{"formula": "4H-SiC", "sg": "P63mc", "case": "P on Si's site next to interstitial C, 4H polytype, charge +1, spin 1, on the hexagonal site of Si, about Cs symmetry, nucleus: C with 1 P at 1.82 Å and 3 Si at 1.92 to 1.94 Å, 3.3 Å from the atom with the most spin, mean of 2 alike", "xc": "r2SCAN on HSE06 geometries", "remark": "in a test radical the isotropic part was over 25% off the all-electron value", "carbon-13 contact hyperfine coupling [MHz]": 16.9, "b(¹³C) (where A∥ = a + 2b) [MHz]": 1.81}
{"formula": "diamond (carbon)", "case": "pair made of a native carbon interstitial and a native carbon interstitial (Cᵢ–Cᵢ), charge +1, spin 1/2, about C2h symmetry, nucleus: C with 4 C at 1.51 to 1.55 Å, 2.13 Å from the atom with the most spin, mean of 4 alike", "xc": "r2SCAN on HSE06 geometries", "remark": "in a test radical the isotropic part was over 25% off the all-electron value", "carbon-13 contact hyperfine coupling [MHz]": 34.4, "b(¹³C) (where A∥ = a + 2b) [MHz]": 3.96}
{"formula": "baddeleyite-type hafnia", "case": "carbon atom occupying an oxygen lattice site (C_{O}), charge +1, spin 1/2, on the O site with 3 Hf at a mean 2.08 Å, about C1 symmetry, nucleus: C with 1 O at 1.46 Å and 2 Hf at 2.14 to 2.20 Å, part of the defect and with the most spin", "xc": "hybrid DFT (HSE06)", "carbon-13 contact hyperfine coupling [MHz]": 89.1, "b(¹³C) (where A∥ = a + 2b) [MHz]": 64.6, "site spin magnetisation (Voronoi-cell integration) [electrons]": 0.723, "spin-up minus spin-down s occupation in the atom's PAW sphere [electrons]": 0.025, "atomic p spin population ρ_p (PAW sphere) [electrons]": 0.349}